First-principles data

Calculations on the gallium recoil atom in GaN (P6_3mc) (wurtzite, PKA bonded to 4 N, 192-atom supercell at 0 K, recoil along [0.78 0.11 -0.89 -1], 52° from the nearest bond direction, impact parameter 1.1 Å to the Ga atom 4.4 Å ahead) with r2SCAN molecular dynamics yield a greatest kinetic energy of any other atom (after a recoil of 11.9 eV) of 1.5 eV, a greatest kinetic energy of any other atom (after a recoil of 14.3 eV) of 1.7 eV, a greatest kinetic energy of any other atom (after a recoil of 17.2 eV) of 1.5 eV, a greatest kinetic energy of any other atom (after a recoil of 20.6 eV) of 1.7 eV, a greatest kinetic energy of any other atom (after a recoil of 24.8 eV) of 3.4 eV and a greatest kinetic energy of any other atom (after a recoil of 27.1 eV) of 4.3 eV. Calculations on the La_Hf–La_Zr center in ordered Hf0.5Zr0.5O2 (Pc) (polar orthorhombic phase, Hf and Zr in alternate (001) planes, charge -1, spin 1/2, about C1 symmetry, nucleus: Zr with 7 O at 2.03 to 2.26 Å, 2.26 Å from the atom with the most spin) with DD-PBE0 on HSE06 geometries (remark: this charge is never the stable one; the defect's images may have set the spin's place; the isotropic part is numerically unsure by about 3 MHz; the isotropic part lacks core polarization) yield an isotropic ⁹¹Zr hyperfine coupling a of 4.08 MHz. Calculations on Re_Si in Si2CN4 (Aea2) with DD-RSH-CAM yield a zero phonon line (electron capture at charge +1) of 4.32 eV, a relaxation energy (electron capture at charge +1) of 0.70 eV, a mean phonon energy (electron capture at charge +1) of 136 meV, a classical barrier to nonradiative capture (electron capture at charge +1) of 4.69 eV, an emission peak if radiative (electron capture at charge +1) of 3.62 eV and an emission width at 300 K (electron capture at charge +1) of 0.73 eV. With LDA on r2SCAN+rVV10 geometries, we obtain for a short-circuited Pt(111)/wurtzite Al0.67Sc0.33N(0001)/Pt(111) capacitor (8 cation planes thick, ordered alloy with zigzag chains of the rarer cation, fcc Pt strained to fit the film, single domain, with 1/3 F added for each outermost cation at its top interface, polarized away from the top interface) (remark: not checked against measurements; an interface reacted) an out-of-plane electric field in the film (negative if it opposes the polarization) of 0.6 MV/cm. With r2SCAN-D4//ωB97X-D3(BJ), we obtain for the post-reaction complex of the gas-phase protolysis Mo(N(CH3)2)4 + N2H4 → Mo(N(CH3)2)3(NH2NH) + HN(CH3)2 (spin multiplicity 1) (remark: not checked against measurements) an enthalpy at 298 K relative to the separated reactants of -42.7 kJ/mol. With hybrid DFT (HSE06), we obtain for an O vacancy with 2 N in place of 2 O beside it near the interface of amorphous HfO2 on amorphous SiO2 (1.2 Å into the amorphous HfO2 from interface 1) (remark: one site in one model; involves a charge at which two N have bonded as N2 or its anion; the defect moves or rebonds away from this site) a net spin moment (charge state +5) of 1 μB and a largest Hirshfeld spin of one atom, on N (charge state +5) of 0.41 μB. With DFT (r2SCAN), we obtain for Ir interstitial in a-GeSe2 (charge 0 e, most stable site in each amorphous cell, cell-averaged) (remark: this method missed its lab check; a learned potential made the glass; the guest binds to a flaw of the glass in some cells) a distance from Ir to its nearest atom of 2.38 Å. With PBEsol on HSE06 geometries, we obtain for the F_O–F_i center in m-ZrO2 (charge -1, spin 1/2, on the O site with 3 Zr at a mean 2.09 Å, about C1 symmetry, nucleus: Zr with 6 O at 2.03 to 2.30 Å and 1 F at 2.34 Å, 3.42 Å from the atom with the most spin) (remark: not checked against measurements) a quadrupole coupling eQVzz/h of ⁹¹Zr of -41.0 MHz.